Computed values

## orthorhombic Mn<sub>2</sub>Fe<sub>2</sub>PdNi<sub>11</sub> (space group No. 38), biaxially strained by +2% in the (100) plane
PBEsol results
longest distance from Fe to its first shell of neighbours: 2.594 Å
strain normal to the (100) plane: -2.321 %

## orthorhombic Mn<sub>2</sub>FePtNi<sub>4</sub> (space group No. 25)
PBEsol results
longest distance from Fe to its first shell of neighbours: 2.583 Å